First-principles data

When an Au dopant on a Co site (AuCo) (4-fold site) in Co7 Ge6 Ti4 in No. 229 (7.14% Au) is calculated with DFT (PBE) (remark: doubtful), the density of states within about 0.4 eV of the Fermi level is 0.736 states/eV per atom and the spin polarisation near the Fermi level is 7.70 %.
We ran DFT (PBEsol) on AuCr2GaO4 in C2/m (under -1% of biaxial strain in the (001) plane (on the ordered crystal's own axes)) (remark: not the ground state) and found that its density of states within about 0.4 eV of the Fermi level is 0.268 states/eV per atom, its spin polarisation near the Fermi level is 27.32 % and its largest spin moment on one atom is 2.265 μB.